W2Co3PtNi2 [Pmm2] (+1.5% uniaxial strain along [001]) was studied in DFT-r2SCAN, where its longest distance from Co to its first shell of neighbours equals 2.841 Å and its mean transverse strain equals -0.559 %. V3Rh3Co2 [Immm] (at 8 GPa) was studied in DFT-PBEsol, where its longest distance from Co to its first shell of neighbours equals 2.552 Å and its change in volume equals -2.866 %. Within DFT-r2SCAN, VCoGe [Pnma] (-2.4% biaxial strain in the (001) plane) is found to have a longest distance from Co to its first shell of neighbours of 2.870 Å and a strain normal to the (001) plane of 2.172 %. Within DFT-PBEsol, Ta4RuCo7 [P2/m] (+1.2% biaxial strain in the (001) plane) is found to have a longest distance from Co to its first shell of neighbours of 2.887 Å and a strain normal to the (001) plane of -1.109 %. Within DFT-r2SCAN, CoIn2 [Fddd] (at 7.5 GPa) is found to have a longest distance from Co to its first shell of neighbours of 2.693 Å and a change in volume of -6.292 %. Within DFT-r2SCAN, CoNiAl3 [Imm2] (+0.5% biaxial strain in the (100) plane) is found to have a longest distance from Co to its first shell of neighbours of 2.442 Å and a strain normal to the (100) plane of -0.346 %. ZrCoNiZn [F222] ((110) biaxial strain, ε = +3%) was studied in DFT-r2SCAN, where its longest distance from Co to its first shell of neighbours equals 2.652 Å and its strain normal to the (110) plane equals -2.389 %. Within DFT-r2SCAN, TiTaCo [Fmmm] ((010) biaxial strain, ε = +4.5%) is found to have a longest distance from Co to its first shell of neighbours of 2.656 Å and a strain normal to the (010) plane of -5.169 %.